Calculated properties

Ba₅Au₅Zn₂ (C2/m) by DFT-r2SCAN → computed bandgap 0.00 eV
Ca₂VN₃ (Cmc2₁) by DFT-r2SCAN → modulus of elasticity in shear 44.6 GPa, modulus of elasticity in tension 118 GPa, lateral contraction ratio ν 0.32, ρ 3.19 g/cc, modulus of hydrostatic compression 107 GPa, universal elastic anisotropy index 0.85